DFT results

Within r²SCAN molecular dynamics, one impact of a neutral 15 eV Ar atom on initially bare W(110), after adding 14.2 O per nm² (incident along the normal, on a line that passes 1.43 Å from O 1.2 Å above the top and 1.75 Å from O 1.2 Å above the top, slab at 0 K, depths below the host's highest atom, negative above it) (remark: one trajectory, not a mean) is found to have a distance of the incident particle from the nearest target atom 1.3 fs into the simulation of 3.36 Å, a distance of the incident particle from the nearest target atom 8.9 fs into the simulation of 2.79 Å, a distance of the incident particle from the nearest target atom 16.6 fs into the simulation of 2.28 Å, a distance of the incident particle from the nearest target atom 26.2 fs into the simulation of 1.96 Å, a distance of the incident particle from the nearest target atom 43.8 fs into the simulation of 1.99 Å and a distance of the incident particle from the nearest target atom 45.7 fs into the simulation of 2.00 Å.
Within rev-vdW-DF2, COOH adsorbed on Cl-precovered Rh(211) with 5.6 Cl atoms per nm² (in-plane cell area 1.07 nm²) (remark: this method missed its lab check on clean surfaces; the layer rearranges into a higher form than its reference, and a lower one may exist) is found to have a reaction energy to form it from the gases H2O, CH4 and H2 of 1.69 eV and a shift in adsorption energy vs. the clean surface (positive if weaker) of 0.73 eV.
Within DFT-r2SCAN, InGaZnO4 (R3m) with V on 11.1% of the Zn sites (1.4×10²¹ cm⁻³) (crystal with Ga and Zn in separate layers, periodic array of neutral dopants, at the undoped r2SCAN lattice, no spin-orbit coupling) (remark: not checked against measurements) is found to have a penetration of the Fermi level into the conduction band of the impurity-free host with as many electrons in a uniform positive background of 1.344 eV.
Within r²SCAN+rVV10, polar orthorhombic (Pca21) HfO2 with La on 6.25% of the cation sites and V on 6.25% of the cation sites (fully relaxed, single Hf28La2V2O64 SQS) is found to have a density of 9.793 g cm⁻³ and an effective frequency of the polar lattice vibrations of 255 cm-1.
A Si atom (bonded to 4 Cl, and to 2 O of the surface) of intact adsorbed SiCl4 on hydroxylated monoclinic ZrO2(-111) surface (4.5 bridging OH/nm²) (surface coverage 0.75 nm⁻²) was studied in r²SCAN ΔSCF on r²SCAN+rVV10 geometries (remark: its lab check passed, but had no case like this; partly dissociated, with a bond stretched by over 18%; a bond of the surface opens), where its Si 2p3/2 binding energy (referenced to the vacuum level of the adsorbate-free surface, calibrated to one measured line) equals 107.76 eV.
A complex of a substitutional Y impurity at the La site and a substitutional Ge impurity at the La site in hexagonal lanthanum oxide (P-3m1) (charge 0, spin 1/2, about Cs symmetry, nucleus: La with 7 O at 2.38 to 2.72 Å, 3.91 Å from the atom with the most spin, mean of 2 alike) was studied in DFT-HSE06 (remark: this charge is never the stable one; the isotropic part lacks core polarization), where its ¹³⁹La isotropic hyperfine coupling constant equals 8.01 MHz and its axial component T of the ¹³⁹La A-tensor (A∥ = a_iso + 2T) equals 1.12 MHz.
initially bare Ag(111), after adsorbing 4.6 O per nm² (0.86 nm² cell) was studied in RPBE//r²SCAN+rVV10 (remark: a rebuilt layer, which a real surface needn't reach; r2SCAN+rVV10 missed its lab check on level shifts), where its electronic work function equals 5.35 eV and its modification-induced work function change, ΔΦ equals 1.09 eV.
Within PBEsol ΔSCF on r²SCAN+rVV10 geometries, a C atom (bonded to 3 H and Pt; C-Pt 2.12 Å) of intact adsorbed Pt(MeCp)Me3 on bare cubic TaN(100), distorted (coverage 0.65 per nm²) (remark: not checked against measurements; the thin slab distorts; the surface is metastable, as it has a lower form; partly dissociated, with a bond stretched by over 18%; the slab is probably too thin, so it may be 0.4 eV off) is found to have a C 1s binding energy plus the adsorbate-free surface's work function, minus the 1s binding energy of C bonded to 3 H and Pt in gas-phase Pt(MeCp)Me3 of -2.03 eV.